Relaxed structures from a DFT study of interstitial H in amorphous SnO2

They can include metastable forms and reference structures, such as a clean host or a free molecule. Learned potentials proposed many of the starting structures, and made any amorphous part.

A periodic cell (1 H, 104 O and 52 Sn atoms, charge +1), relaxed in r2SCAN:
157
Lattice="12.6305 0 0 0 12.6305 0 0 0 12.6305" pbc="T T T"
Sn 12.064 4.561 0.116
Sn 8.572 5.893 0.133
Sn 4.449 6.443 0.104
O 1.184 1.283 0.181
O 3.854 1.091 0.299
Sn 2.719 2.844 0.296
O 9.767 7.722 0.273
O 0.621 11.157 0.438
O 6.146 11.755 0.431
Sn 9.077 12.009 0.834
Sn 5.812 1.039 0.902
Sn 1.103 7.672 0.931
O 1.167 4.008 1.01
O 3.721 4.707 1.024
O 6.742 5.564 1.014
O 12.183 6.356 1.108
O 5.882 3.045 1.16
O 2.366 9.204 1.397
O 5.173 9.568 1.411
O 8.097 10.527 1.702
O 11.393 3.585 1.751
O 9.621 5.714 1.79
O 7.793 0.667 1.926
O 4.488 7.031 1.975
Sn 10.741 7.449 2.056
O 12.323 8.823 2.061
O 2.473 11.866 2.104
O 2.649 2.336 2.316
O 10.416 11.728 2.325
Sn 6.134 11.009 2.43
O 8.51 3.519 2.473
O 1.874 6.742 2.526
Sn 1.032 10.415 2.453
Sn 6.676 4.328 2.646
O 5.107 0.19 2.702
Sn 0.657 3.064 2.754
Sn 3.811 8.747 2.829
Sn 3.311 5.431 2.873
O 9.192 8.458 2.886
O 0.422 1.157 3.154
Sn 3.163 0.713 3.347
Sn 10.298 4.402 3.256
O 10.261 1.801 3.493
Sn 9.254 10.398 3.497
Sn 8.329 1.819 3.579
O 5.055 4.914 3.737
Sn 11.399 0.254 3.839
H 1.29 6.672 3.793
O 6.511 2.563 3.927
O 2.052 4.251 3.893
O 7.418 6.001 3.924
O 10.605 6.486 3.932
O 2.124 9.323 3.905
O 4.995 10.027 3.92
O 12.596 11.172 4.008
O 12.149 4.027 4.14
O 7.397 10.986 4.072
O 3.925 7.318 4.417
Sn 8.865 7.354 4.66
O 4.015 1.913 4.797
O 1.114 6.644 4.823
O 9.369 4.087 4.949
Sn 5.724 6.564 4.865
O 9.934 11.748 4.894
O 2.444 12.28 4.922
O 6.917 8.194 5.236
O 9.406 9.279 5.222
O 8.01 1.183 5.51
Sn 0.835 4.756 5.528
Sn 1.772 8.374 5.647
Sn 6.378 10.143 5.597
O 5.521 12.117 5.608
O 12.037 0.593 5.75
Sn 5.937 1.491 5.683
Sn 0.63 11.657 5.995
O 1.213 2.742 6.086
O 1.989 10.269 6.429
Sn 3.705 11.575 6.358
Sn 3.232 2.755 6.533
O 2.716 4.801 6.544
O 8.996 6.434 6.464
O 0.059 8.194 6.542
O 5.301 3.131 6.687
Sn 10.067 4.552 6.741
O 5.528 5.865 6.701
Sn 9.739 10.691 6.691
O 4.805 9.845 6.8
O 12.044 4.849 6.884
O 10.56 2.524 7.033
O 11.744 10.717 6.973
O 2.979 7.858 7.133
O 3.819 0.849 7.152
O 7.681 10.575 7.176
Sn 12.488 1.849 7.303
Sn 8.79 1.628 7.398
O 8.227 3.638 7.37
O 1.141 0.245 7.629
O 6.832 1.192 7.745
Sn 3.718 6.128 7.735
O 10.04 8.849 7.729
O 9.689 12.447 7.907
Sn 6.418 4.313 7.979
Sn 12.025 9.012 8.154
Sn 8.882 7.236 8.318
O 3.329 11.246 8.343
O 2.548 2.56 8.517
O 10.053 5.509 8.633
Sn 3.841 9.317 8.628
O 4.531 4.603 8.769
Sn 2.803 0.454 8.93
O 7.298 5.902 8.921
O 4.715 7.482 8.931
O 7.395 8.423 9.001
O 12.266 2.168 9.209
O 12.5 7.306 9.19
Sn 7.275 10.413 9.275
O 2.37 5.797 9.373
O 9.252 1.79 9.622
Sn 6.261 1.2 9.699
O 6.545 3.212 9.727
O 2.247 8.907 9.681
O 12.139 10.233 9.661
O 5.344 10.138 9.802
O 9.275 10.416 9.848
Sn 2.947 3.928 9.886
O 7.532 12.302 9.89
O 4.419 0.795 10.004
Sn 9.708 12.396 10.007
Sn 11.167 6.133 10.141
O 9.932 7.712 10.107
Sn 6.233 7.138 10.175
Sn 1.472 7.298 10.461
O 1.723 0.105 10.586
O 11.555 12.47 10.908
Sn 0.254 1.492 10.963
O 1.585 3.163 11.13
O 0.178 5.6 11.127
O 5.472 5.533 11.254
Sn 9.483 2.658 11.394
O 4.091 3.365 11.438
O 7.293 9.91 11.444
O 7.765 7.186 11.481
Sn 9.044 8.945 11.501
Sn 12.157 10.465 11.57
O 6.561 1.637 11.714
O 10.272 5.11 11.686
O 5.081 8.063 11.663
O 11.423 2.757 11.785
Sn 6.088 3.642 11.758
O 0.316 8.491 11.833
O 3.508 10.861 11.833
O 9.26 0.667 11.98
O 8.109 3.927 12.017
Sn 5.297 10.095 12.021
O 2.48 6.85 12.203
O 10.214 10.47 12.35
Sn 2.406 12.26 12.625

A periodic cell (1 H, 104 O and 52 Sn atoms, charge +1), relaxed in HSE06:
157
Lattice="12.6305 0 0 0 12.6305 0 0 0 12.6305" pbc="T T T"
Sn 12.042 4.577 0.124
Sn 8.58 5.891 0.138
Sn 4.404 6.439 0.074
O 1.179 1.275 0.157
O 3.841 1.098 0.294
Sn 2.706 2.842 0.288
O 9.73 7.74 0.297
O 0.628 11.142 0.426
O 6.133 11.751 0.439
Sn 5.797 1.032 0.885
Sn 1.1 7.679 0.939
Sn 9.074 12.001 0.855
O 1.14 3.981 0.993
O 3.697 4.71 1.016
O 6.784 5.54 1.023
O 5.899 3.035 1.146
O 12.177 6.375 1.102
O 2.366 9.2 1.417
O 5.173 9.569 1.408
O 8.084 10.539 1.721
O 11.384 3.607 1.76
O 9.633 5.721 1.79
O 7.794 0.672 1.92
O 4.47 7.035 1.928
Sn 10.737 7.459 2.054
O 12.33 8.826 2.064
O 2.448 11.882 2.101
O 2.627 2.317 2.309
O 10.396 11.72 2.343
Sn 6.123 11.008 2.427
O 8.517 3.531 2.511
O 1.87 6.734 2.52
Sn 1.045 10.41 2.462
Sn 6.684 4.321 2.634
O 5.094 0.184 2.681
Sn 0.654 3.072 2.748
Sn 3.82 8.737 2.824
Sn 3.32 5.446 2.864
O 9.221 8.48 2.909
O 0.383 1.181 3.147
Sn 3.168 0.714 3.344
Sn 10.306 4.43 3.266
O 10.241 1.775 3.504
Sn 9.234 10.404 3.516
Sn 8.321 1.815 3.568
O 5.076 4.929 3.699
Sn 11.395 0.251 3.841
H 1.301 6.674 3.821
O 6.509 2.552 3.917
O 2.063 4.262 3.878
O 7.432 6.011 3.94
O 10.594 6.506 3.924
O 2.132 9.301 3.909
O 4.998 10.021 3.906
O 12.613 11.187 4.002
O 12.17 4.054 4.122
O 7.38 10.986 4.074
O 3.961 7.295 4.37
Sn 8.866 7.361 4.669
O 4.014 1.907 4.806
O 1.142 6.645 4.841
Sn 5.74 6.554 4.864
O 9.942 11.73 4.902
O 2.455 12.284 4.912
O 9.411 4.106 4.965
O 6.902 8.197 5.237
O 9.371 9.285 5.239
O 8.006 1.212 5.509
Sn 0.85 4.751 5.523
Sn 6.373 10.142 5.597
O 5.519 12.128 5.615
O 12.042 0.591 5.746
Sn 5.939 1.496 5.673
Sn 1.77 8.385 5.66
Sn 0.625 11.658 5.997
O 1.217 2.749 6.105
O 1.989 10.284 6.403
Sn 3.702 11.585 6.354
Sn 3.236 2.748 6.541
O 9.016 6.454 6.473
O 2.719 4.79 6.556
O 0.083 8.206 6.578
O 5.304 3.112 6.699
O 5.517 5.841 6.684
Sn 9.732 10.688 6.697
Sn 10.08 4.559 6.755
O 4.801 9.867 6.791
O 12.048 4.848 6.859
O 11.738 10.714 6.973
O 3.798 0.842 7.149
O 10.563 2.525 7.058
O 3.016 7.853 7.099
O 7.674 10.562 7.183
Sn 12.492 1.843 7.297
Sn 8.792 1.634 7.393
O 8.236 3.644 7.381
O 1.142 0.246 7.615
O 6.849 1.207 7.75
Sn 3.723 6.125 7.736
O 10.04 8.858 7.742
O 9.67 12.443 7.904
Sn 6.42 4.307 7.982
Sn 12.013 9.02 8.167
Sn 8.884 7.24 8.324
O 3.319 11.236 8.331
O 2.578 2.556 8.52
O 10.068 5.534 8.636
Sn 3.855 9.314 8.619
O 4.539 4.609 8.77
Sn 2.805 0.445 8.926
O 7.289 5.909 8.905
O 4.735 7.482 8.913
O 7.408 8.418 9.021
O 12.297 2.156 9.197
O 12.485 7.321 9.212
Sn 7.272 10.406 9.279
O 2.387 5.794 9.388
O 9.254 1.767 9.64
Sn 6.267 1.198 9.691
O 6.535 3.207 9.726
O 2.272 8.867 9.658
O 12.153 10.215 9.68
O 5.346 10.128 9.796
Sn 2.958 3.922 9.884
O 9.259 10.42 9.864
O 7.523 12.294 9.878
O 4.433 0.785 9.969
Sn 9.699 12.386 9.998
O 9.923 7.721 10.117
Sn 11.157 6.15 10.159
Sn 6.236 7.13 10.177
Sn 1.461 7.297 10.459
O 1.726 0.121 10.575
O 11.542 12.472 10.894
Sn 0.252 1.495 10.956
O 1.601 3.152 11.12
O 0.162 5.599 11.129
O 5.488 5.532 11.278
Sn 9.47 2.603 11.416
O 4.094 3.378 11.442
O 7.28 9.895 11.447
O 7.768 7.169 11.477
Sn 9.027 8.939 11.507
Sn 12.143 10.462 11.579
O 6.551 1.632 11.705
O 10.275 5.159 11.71
O 5.077 8.054 11.653
O 11.403 2.772 11.771
Sn 6.096 3.635 11.755
O 0.328 8.497 11.841
O 3.523 10.878 11.854
O 9.255 0.635 11.994
O 8.129 3.907 11.998
Sn 5.293 10.083 12.025
O 2.46 6.862 12.196
O 10.207 10.463 12.347
Sn 2.396 12.261 12.623

A periodic cell (104 O and 52 Sn atoms), relaxed in r2SCAN:
156
Lattice="12.6305 0 0 0 12.6305 0 0 0 12.6305" pbc="T T T"
Sn 12.056 4.595 0.126
Sn 8.592 5.904 0.138
O 1.166 1.323 0.157
Sn 4.408 6.468 0.16
O 3.836 1.115 0.284
Sn 2.721 2.892 0.316
O 9.773 7.739 0.282
O 0.572 11.211 0.403
O 6.168 11.766 0.402
Sn 9.018 11.992 0.819
Sn 5.789 1.035 0.886
Sn 1.097 7.752 0.884
O 1.149 4.026 1.012
O 6.78 5.487 0.98
O 3.69 4.765 1.119
O 5.852 3.036 1.168
O 12.246 6.371 1.163
O 2.319 9.341 1.306
O 5.066 9.633 1.346
O 11.376 3.589 1.741
O 8.06 10.497 1.691
O 9.653 5.719 1.791
O 7.777 0.674 1.911
O 4.745 7.07 1.998
O 12.302 8.866 2.034
Sn 10.764 7.457 2.071
O 2.429 11.921 2.084
O 2.618 2.321 2.306
O 10.363 11.738 2.315
O 2.198 7.037 2.361
Sn 1.019 10.453 2.448
Sn 6.089 10.976 2.41
O 8.488 3.525 2.484
Sn 6.642 4.32 2.647
O 5.086 0.17 2.68
Sn 3.73 8.677 2.745
Sn 0.641 3.069 2.754
O 9.197 8.456 2.884
Sn 3.261 5.532 3.017
O 0.371 1.161 3.125
Sn 3.16 0.72 3.34
Sn 10.288 4.395 3.264
O 10.232 1.815 3.507
Sn 9.227 10.398 3.487
Sn 8.3 1.812 3.569
Sn 11.365 0.261 3.833
O 5.048 4.898 3.765
O 6.484 2.544 3.922
O 2.034 4.219 3.872
O 7.431 6.002 3.904
O 10.608 6.493 3.947
O 2.133 9.375 3.881
O 4.998 9.942 3.873
O 12.56 11.182 3.997
O 12.13 4.027 4.143
O 7.371 10.992 4.053
O 3.937 7.267 4.403
Sn 8.87 7.352 4.662
O 4.007 1.914 4.789
O 1.34 6.561 4.807
Sn 5.745 6.56 4.847
O 9.903 11.754 4.886
O 2.416 12.29 4.904
O 9.351 4.103 4.957
O 6.927 8.186 5.248
O 9.396 9.284 5.212
O 7.985 1.178 5.507
Sn 0.833 4.817 5.513
Sn 1.731 8.309 5.577
Sn 6.343 10.128 5.561
O 5.481 12.103 5.573
O 12.021 0.602 5.738
Sn 5.911 1.476 5.688
Sn 0.604 11.655 5.987
O 1.21 2.762 6.064
Sn 3.664 11.557 6.334
O 1.948 10.243 6.392
Sn 3.22 2.754 6.526
O 2.748 4.772 6.55
O 8.984 6.432 6.47
O 12.623 8.199 6.466
O 5.296 3.121 6.698
Sn 10.058 4.547 6.748
O 5.542 5.872 6.695
Sn 9.705 10.692 6.682
O 4.78 9.842 6.776
O 12.039 4.784 6.894
O 10.533 2.512 7.025
O 11.711 10.727 6.96
O 3.809 0.838 7.131
O 2.946 7.874 7.128
O 7.646 10.571 7.154
Sn 12.483 1.885 7.273
Sn 8.767 1.625 7.39
O 8.214 3.639 7.378
O 1.126 0.262 7.609
O 6.815 1.183 7.748
Sn 3.71 6.139 7.703
O 10.012 8.846 7.717
O 9.653 12.44 7.892
Sn 6.406 4.325 7.981
Sn 12.008 9.006 8.107
Sn 8.856 7.236 8.323
O 3.289 11.24 8.318
O 2.562 2.561 8.519
O 10.04 5.512 8.64
Sn 3.809 9.307 8.593
O 4.536 4.637 8.781
Sn 2.794 0.457 8.914
O 7.284 5.907 8.943
O 4.702 7.486 8.918
O 7.372 8.422 9.005
O 12.27 2.21 9.183
O 12.49 7.306 9.151
O 2.352 5.797 9.341
Sn 7.248 10.415 9.256
O 9.234 1.778 9.61
O 12.099 10.228 9.624
Sn 6.253 1.22 9.707
O 6.529 3.231 9.736
O 2.228 8.927 9.678
O 5.315 10.147 9.768
O 9.247 10.413 9.824
Sn 2.959 3.942 9.883
O 7.507 12.302 9.893
O 4.41 0.808 9.989
Sn 9.687 12.385 9.988
Sn 11.162 6.153 10.135
O 9.915 7.721 10.103
Sn 6.202 7.147 10.195
Sn 1.465 7.3 10.426
O 1.698 0.133 10.561
Sn 0.249 1.533 10.939
O 11.54 12.494 10.859
O 1.589 3.198 11.125
O 0.173 5.63 11.127
O 5.444 5.564 11.294
Sn 9.469 2.623 11.391
O 7.267 9.909 11.422
O 4.091 3.409 11.466
O 7.752 7.194 11.496
Sn 9.021 8.946 11.5
Sn 12.137 10.493 11.531
O 6.561 1.665 11.717
O 10.289 5.171 11.707
O 5.046 8.083 11.656
O 11.407 2.79 11.758
Sn 6.098 3.683 11.788
O 0.274 8.509 11.787
O 3.5 10.946 11.761
O 9.249 0.651 11.973
O 8.136 3.933 11.988
Sn 5.259 10.118 11.98
O 2.468 6.887 12.164
O 10.182 10.491 12.318
Sn 2.373 12.291 12.611

A periodic cell (104 O and 52 Sn atoms), relaxed in HSE06:
156
Lattice="12.6305 0 0 0 12.6305 0 0 0 12.6305" pbc="T T T"
O 1.165 1.312 0.133
Sn 12.038 4.607 0.132
Sn 8.597 5.9 0.139
Sn 4.377 6.461 0.127
O 3.825 1.12 0.283
Sn 2.707 2.884 0.304
O 9.741 7.752 0.298
O 0.584 11.193 0.392
O 6.146 11.76 0.415
Sn 9.023 11.992 0.84
Sn 5.776 1.029 0.873
Sn 1.096 7.756 0.893
O 1.127 4 0.994
O 6.816 5.474 0.99
O 3.672 4.76 1.095
O 5.874 3.027 1.152
O 12.237 6.388 1.152
O 2.323 9.332 1.332
O 5.075 9.619 1.346
O 8.05 10.518 1.707
O 11.371 3.615 1.751
O 9.662 5.727 1.786
O 7.78 0.683 1.905
O 4.715 7.063 1.949
O 12.31 8.865 2.039
Sn 10.758 7.468 2.064
O 2.405 11.933 2.083
O 2.6 2.309 2.3
O 10.349 11.733 2.333
O 2.187 7.019 2.361
Sn 6.075 10.973 2.406
O 8.498 3.538 2.52
Sn 1.034 10.444 2.465
Sn 6.655 4.313 2.631
O 5.072 0.165 2.663
Sn 3.734 8.66 2.747
Sn 0.64 3.082 2.75
O 9.225 8.481 2.904
Sn 3.281 5.53 2.985
O 0.34 1.189 3.121
Sn 3.161 0.722 3.337
Sn 10.298 4.427 3.272
O 10.216 1.79 3.515
Sn 9.208 10.407 3.503
Sn 8.297 1.812 3.56
O 5.072 4.907 3.724
Sn 11.367 0.26 3.836
O 6.485 2.533 3.909
O 2.042 4.244 3.851
O 7.443 6.016 3.918
O 10.593 6.513 3.933
O 2.134 9.347 3.888
O 4.995 9.937 3.86
O 12.577 11.199 3.994
O 12.15 4.056 4.126
O 7.351 10.987 4.054
O 3.967 7.242 4.361
Sn 8.867 7.362 4.668
O 4.004 1.908 4.798
Sn 5.755 6.548 4.847
O 1.344 6.57 4.859
O 9.909 11.738 4.893
O 2.426 12.292 4.894
O 9.392 4.122 4.969
O 6.908 8.188 5.246
O 9.359 9.291 5.226
O 7.981 1.208 5.506
Sn 0.847 4.815 5.509
Sn 1.726 8.318 5.599
Sn 6.336 10.127 5.561
O 5.48 12.115 5.582
O 12.027 0.601 5.735
Sn 5.914 1.482 5.674
Sn 0.598 11.655 5.993
O 1.216 2.771 6.08
Sn 3.661 11.569 6.33
O 1.951 10.261 6.37
Sn 3.225 2.749 6.535
O 9.004 6.453 6.476
O 0.011 8.234 6.506
O 2.752 4.76 6.567
O 5.3 3.104 6.705
O 5.531 5.848 6.679
Sn 9.696 10.691 6.686
Sn 10.069 4.553 6.759
O 4.776 9.864 6.768
O 12.04 4.779 6.87
O 10.535 2.513 7.048
O 11.7 10.735 6.968
O 3.787 0.833 7.128
O 2.982 7.873 7.108
O 7.639 10.558 7.162
Sn 12.486 1.883 7.266
Sn 8.767 1.632 7.386
O 8.222 3.646 7.386
O 1.127 0.264 7.596
Sn 3.715 6.135 7.706
O 10.008 8.859 7.732
O 6.83 1.199 7.752
O 9.631 12.438 7.892
Sn 6.407 4.318 7.982
Sn 11.99 9.022 8.128
Sn 8.859 7.24 8.326
O 3.283 11.231 8.308
O 2.587 2.556 8.523
O 10.055 5.538 8.64
Sn 3.824 9.303 8.585
O 4.542 4.64 8.78
Sn 2.795 0.447 8.909
O 7.277 5.912 8.923
O 4.724 7.484 8.901
O 7.386 8.418 9.024
O 12.297 2.194 9.172
O 12.478 7.325 9.175
Sn 7.247 10.408 9.261
O 2.37 5.796 9.36
O 9.236 1.76 9.627
O 12.115 10.216 9.649
Sn 6.256 1.214 9.697
O 6.519 3.222 9.732
O 2.257 8.892 9.664
O 5.319 10.136 9.764
O 9.233 10.419 9.844
Sn 2.966 3.936 9.879
O 7.499 12.295 9.878
O 4.422 0.794 9.954
Sn 9.677 12.379 9.982
Sn 11.153 6.17 10.149
O 9.908 7.73 10.112
Sn 6.208 7.137 10.192
Sn 1.458 7.301 10.428
O 1.703 0.146 10.551
Sn 0.248 1.533 10.931
O 11.525 12.495 10.853
O 1.601 3.187 11.115
O 0.156 5.63 11.128
O 5.466 5.558 11.311
Sn 9.464 2.585 11.406
O 7.255 9.896 11.426
O 4.091 3.416 11.464
O 7.757 7.178 11.489
Sn 9.006 8.942 11.505
Sn 12.122 10.492 11.545
O 5.047 8.07 11.643
O 6.544 1.654 11.707
O 10.289 5.202 11.721
O 11.393 2.798 11.75
Sn 6.103 3.669 11.778
O 0.289 8.516 11.798
O 3.513 10.954 11.789
O 9.242 0.628 11.985
O 8.149 3.911 11.972
Sn 5.255 10.102 11.986
O 2.457 6.899 12.16
O 10.177 10.483 12.32
Sn 2.365 12.289 12.611

A periodic cell (1 H, 104 O and 52 Sn atoms, charge +1), relaxed in r2SCAN:
157
Lattice="12.6305 0 0 0 12.6305 0 0 0 12.6305" pbc="T T T"
Sn 12.053 4.612 0.121
Sn 8.577 5.921 0.146
O 1.165 1.335 0.169
Sn 4.439 6.493 0.156
O 3.836 1.134 0.287
Sn 2.709 2.897 0.31
O 9.768 7.751 0.281
O 0.57 11.24 0.414
O 6.157 11.793 0.403
Sn 9.013 12.031 0.818
Sn 5.789 1.067 0.891
Sn 1.089 7.755 0.888
O 1.149 4.05 1.016
O 6.755 5.55 0.998
O 3.691 4.776 1.077
O 5.848 3.072 1.166
O 12.233 6.383 1.163
O 2.312 9.347 1.281
O 5.086 9.643 1.339
O 11.373 3.606 1.739
O 8.057 10.528 1.681
O 9.644 5.736 1.793
O 7.765 0.704 1.914
O 4.69 7.076 2.026
O 12.292 8.883 2.023
Sn 10.753 7.475 2.073
O 2.437 11.932 2.081
O 2.613 2.347 2.311
O 10.361 11.755 2.309
O 2.15 7.053 2.41
Sn 1.004 10.476 2.415
Sn 6.091 11.01 2.405
O 8.469 3.559 2.478
O 5.084 0.203 2.685
Sn 0.619 3.071 2.742
Sn 6.622 4.361 2.659
Sn 3.734 8.733 2.712
Sn 3.228 5.513 2.933
O 9.17 8.47 2.872
O 0.379 1.166 3.146
Sn 3.153 0.736 3.34
Sn 10.279 4.412 3.261
O 10.224 1.829 3.495
Sn 9.219 10.412 3.475
Sn 8.29 1.854 3.568
Sn 11.355 0.272 3.825
O 4.993 4.958 3.764
O 2.147 9.434 3.841
O 6.469 2.587 3.932
O 2.006 4.251 3.862
O 7.376 6.021 3.918
O 4.992 9.987 3.861
O 10.584 6.518 3.953
O 7.371 11.018 4.05
O 12.552 11.187 3.978
O 12.112 4.005 4.153
O 3.874 7.394 4.469
Sn 8.828 7.37 4.647
O 3.98 1.928 4.803
O 9.33 4.115 4.946
O 1.201 6.621 4.863
Sn 5.685 6.605 4.857
O 9.902 11.762 4.879
O 2.415 12.282 4.91
O 6.897 8.213 5.234
O 9.385 9.296 5.204
O 7.993 1.214 5.503
Sn 0.822 4.811 5.497
Sn 1.946 8.291 5.493
Sn 6.34 10.159 5.556
O 5.484 12.127 5.589
O 12.01 0.559 5.744
Sn 5.914 1.502 5.695
Sn 0.619 11.619 5.947
O 1.15 2.805 6.14
Sn 3.667 11.569 6.338
H 12.408 7.268 6.439
O 1.94 10.185 6.369
Sn 3.201 2.765 6.542
O 2.733 4.787 6.541
O 8.952 6.463 6.464
O 0.057 8.204 6.505
O 5.281 3.137 6.703
Sn 10.052 4.609 6.72
O 11.958 5.212 6.749
O 5.518 5.89 6.697
Sn 9.703 10.714 6.665
O 4.765 9.841 6.76
O 11.732 10.662 6.928
O 10.584 2.587 7.018
O 3.798 0.846 7.139
O 2.923 7.862 7.179
O 7.653 10.594 7.152
Sn 12.471 1.789 7.296
Sn 8.796 1.675 7.378
O 8.226 3.674 7.372
O 1.136 0.21 7.597
O 6.839 1.22 7.741
Sn 3.706 6.131 7.729
O 10.014 8.845 7.695
O 9.7 12.481 7.871
Sn 6.404 4.333 7.976
Sn 11.956 9.051 8.192
Sn 8.841 7.245 8.324
O 3.264 11.231 8.305
O 2.557 2.555 8.533
O 10.034 5.54 8.647
Sn 3.816 9.315 8.608
O 4.528 4.629 8.787
Sn 2.802 0.451 8.925
O 7.274 5.92 8.934
O 4.698 7.492 8.933
O 7.372 8.441 9.001
O 12.492 7.337 9.139
O 12.27 2.186 9.187
O 2.34 5.801 9.349
Sn 7.263 10.435 9.254
O 9.246 1.81 9.601
O 12.156 10.312 9.638
Sn 6.263 1.235 9.698
O 6.536 3.245 9.731
O 2.236 8.942 9.697
O 5.324 10.169 9.762
O 9.271 10.44 9.805
Sn 2.943 3.946 9.889
O 7.525 12.325 9.878
O 4.431 0.777 9.986
Sn 9.692 12.418 9.983
Sn 11.15 6.185 10.146
O 9.937 7.776 10.093
Sn 6.207 7.16 10.192
Sn 1.473 7.316 10.439
O 1.704 0.153 10.572
O 11.533 12.514 10.889
Sn 0.242 1.541 10.957
O 1.567 3.217 11.132
O 0.168 5.665 11.123
O 5.446 5.574 11.286
Sn 9.462 2.659 11.387
O 7.278 9.939 11.413
O 4.082 3.404 11.455
O 7.769 7.204 11.475
Sn 9.022 8.965 11.508
Sn 12.126 10.513 11.559
O 6.558 1.681 11.714
O 10.281 5.187 11.707
O 5.07 8.103 11.664
O 11.403 2.814 11.755
Sn 6.086 3.69 11.774
O 0.263 8.524 11.786
O 3.499 10.953 11.759
O 9.24 0.684 11.967
O 8.121 3.96 11.996
Sn 5.268 10.147 11.972
O 2.479 6.903 12.179
O 10.178 10.508 12.323
Sn 2.385 12.307 12.61

A periodic cell (1 H, 104 O and 52 Sn atoms, charge +1), relaxed in HSE06:
157
Lattice="12.6305 0 0 0 12.6305 0 0 0 12.6305" pbc="T T T"
O 1.163 1.324 0.144
Sn 12.032 4.624 0.127
Sn 8.581 5.918 0.149
Sn 4.399 6.49 0.122
O 3.824 1.141 0.286
Sn 2.694 2.89 0.297
O 9.732 7.766 0.301
O 0.581 11.221 0.403
O 6.138 11.79 0.416
Sn 9.013 12.029 0.841
Sn 5.776 1.063 0.88
Sn 1.086 7.759 0.896
O 1.123 4.022 0.997
O 6.792 5.537 1.012
O 3.668 4.774 1.054
O 5.868 3.066 1.153
O 12.223 6.399 1.151
O 2.316 9.337 1.301
O 5.093 9.636 1.339
O 11.365 3.63 1.749
O 8.045 10.547 1.699
O 9.654 5.744 1.79
O 7.765 0.713 1.909
O 4.659 7.071 1.975
O 12.3 8.882 2.027
Sn 10.746 7.485 2.068
O 2.415 11.947 2.077
O 2.592 2.336 2.304
O 10.343 11.749 2.327
O 2.135 7.033 2.409
Sn 1.018 10.471 2.421
Sn 6.079 11.011 2.403
O 8.478 3.572 2.514
Sn 6.635 4.361 2.65
O 5.07 0.201 2.669
Sn 0.614 3.083 2.738
Sn 3.743 8.722 2.71
Sn 3.242 5.515 2.906
O 9.197 8.493 2.894
O 0.344 1.192 3.138
Sn 3.154 0.74 3.335
Sn 10.287 4.442 3.27
O 10.207 1.802 3.505
Sn 9.201 10.419 3.493
Sn 8.285 1.855 3.559
O 5.011 4.977 3.723
Sn 11.354 0.27 3.828
O 2.01 4.276 3.842
O 2.155 9.411 3.838
O 4.994 9.985 3.849
O 6.47 2.584 3.922
O 7.383 6.033 3.935
O 10.569 6.536 3.941
O 12.572 11.203 3.97
O 12.13 4.033 4.138
O 7.355 11.018 4.052
O 3.898 7.382 4.433
Sn 8.825 7.377 4.655
O 3.979 1.924 4.809
O 1.196 6.631 4.918
Sn 5.691 6.598 4.859
O 9.912 11.744 4.887
O 2.426 12.285 4.9
O 9.369 4.133 4.959
O 6.881 8.216 5.233
O 9.349 9.301 5.22
O 7.986 1.243 5.501
Sn 0.834 4.808 5.495
Sn 1.956 8.3 5.5
Sn 6.337 10.159 5.556
O 5.484 12.14 5.596
O 12.018 0.557 5.739
Sn 5.916 1.509 5.681
Sn 0.618 11.619 5.947
O 1.159 2.808 6.146
O 1.948 10.2 6.342
Sn 3.667 11.581 6.334
Sn 3.206 2.761 6.548
O 8.976 6.481 6.471
H 12.451 7.292 6.461
O 2.737 4.777 6.555
O 0.093 8.222 6.551
O 5.286 3.12 6.711
Sn 10.062 4.609 6.734
O 5.507 5.867 6.682
Sn 9.697 10.711 6.671
O 11.97 5.164 6.752
O 4.767 9.867 6.754
O 11.727 10.663 6.931
O 10.581 2.578 7.038
O 3.776 0.843 7.135
O 2.974 7.864 7.149
O 7.649 10.581 7.159
Sn 12.476 1.79 7.284
Sn 8.794 1.676 7.375
O 8.233 3.677 7.383
O 1.137 0.213 7.581
O 6.852 1.234 7.746
Sn 3.712 6.128 7.733
O 10.015 8.855 7.71
O 9.678 12.474 7.872
Sn 6.406 4.326 7.979
Sn 11.944 9.063 8.207
Sn 8.844 7.248 8.328
O 3.26 11.224 8.294
O 2.579 2.553 8.533
O 10.046 5.565 8.649
Sn 3.831 9.313 8.6
O 4.534 4.632 8.787
Sn 2.801 0.443 8.918
O 7.266 5.926 8.915
O 4.719 7.492 8.92
O 7.387 8.437 9.021
O 12.293 2.165 9.173
O 12.476 7.354 9.161
Sn 7.261 10.428 9.259
O 2.357 5.801 9.366
O 9.247 1.79 9.62
Sn 6.265 1.23 9.689
O 6.525 3.237 9.729
O 2.258 8.903 9.672
O 12.166 10.293 9.662
O 5.328 10.159 9.759
O 9.256 10.445 9.824
O 4.439 0.771 9.948
Sn 2.95 3.939 9.884
O 7.516 12.317 9.867
Sn 9.682 12.41 9.978
O 9.928 7.782 10.103
Sn 11.14 6.2 10.16
Sn 6.213 7.152 10.192
Sn 1.461 7.316 10.438
O 1.707 0.164 10.56
Sn 0.238 1.54 10.946
O 11.518 12.514 10.881
O 1.579 3.203 11.119
O 0.15 5.664 11.123
O 5.467 5.571 11.308
Sn 9.454 2.617 11.405
O 7.266 9.926 11.418
O 4.081 3.415 11.455
O 7.771 7.189 11.47
Sn 9.007 8.96 11.512
Sn 12.11 10.51 11.571
O 6.541 1.672 11.705
O 11.387 2.823 11.746
O 10.281 5.221 11.723
O 5.068 8.093 11.652
Sn 6.09 3.678 11.768
O 0.276 8.53 11.796
O 3.514 10.964 11.784
O 9.232 0.659 11.982
O 8.134 3.939 11.981
Sn 5.265 10.134 11.979
O 2.463 6.915 12.172
O 10.172 10.499 12.324
Sn 2.378 12.307 12.606
